Computed values

α-aluminum(III) oxide in R3̄c, nitrogen at the oxygen position, neutral, 1 unpaired electron; DFT-r2SCAN; interatomic separation r(N-Al) for the 2 Al atoms closest to N 1.89 Å; N–Al bond-stretching force constant (2 nearest Al neighbours) 9.8 eV/Å²; d(N–Al) for the 3rd–4th nearest Al atoms 2.01 Å; N–Al bond-stretching force constant k (3rd–4th closest Al atoms) 2.1 eV/Å²